{"compound": "BeMnO2", "space_group": "I-42d", "method": "PBEsol", "remark": "not the ground state", "density ρ [g/cm^3]": 4.191, "average nearest-neighbor distance ⟨dNN⟩ [Å]": 1.763, "lattice parameter a [Å]": 4.395, "unit cell dimension c [Å]": 7.871, "average Mn-site bond length (4 nearest neighbors) [Å]": 2.046}
{"compound": "Y4SeS2", "space_group": "R-3m", "method": "r2SCAN+D3(BJ)-ATM", "volume per atom [A^3/atom]": 23.9}
{"compound": "SrAgBi", "space_group": "P-6m2", "method": "PET-MAD-S 1.6 (machine-learned potential)", "bulk modulus B0 [GPa]": 39}
{"compound": "Ti2PdAgGa4", "space_group": "Amm2", "method": "r2SCAN", "density ρ [g/cm^3]": 7.565, "average nearest-neighbor distance ⟨dNN⟩ [Å]": 2.556, "lattice parameter a [Å]": 6.311, "b-axis length [Å]": 3.891, "unit cell dimension c [Å]": 10.53, "average Ag-site bond length (9 nearest neighbors) [Å]": 2.733}
{"compound": "CaMn2Sb2", "space_group": "P-3m1", "method": "PET-OMat-S (machine-learned potential)", "remark": "not the ground state; doubtful: it relaxed to a cell whose proportions differ from the given one's by over 8%", "volume per atom [A^3/atom]": 26.7}
{"compound": "LaIrPd", "space_group": "Imma", "system": "(001) in-plane biaxial strain of +1.5%", "method": "r2SCAN+SOC", "density of states within about 0.2 eV of the Fermi energy [states/eV per atom]": 0.613}
{"compound": "HfTiMo2Si4", "space_group": "Pmm2", "system": "pressure: 3 GPa", "method": "r2SCAN", "lattice parameter a [Å]": 3.161, "b-axis length [Å]": 7.882, "unit cell dimension c [Å]": 4.845, "density ρ [g/cm^3]": 7.301, "average nearest-neighbor distance ⟨dNN⟩ [Å]": 2.575, "minimum first-shell distance around Hf [Å]": 2.679}
{"compound": "BaO4", "space_group": "P2/m", "method": "r2SCAN-L", "calculated energy band gap [eV]": 0.00}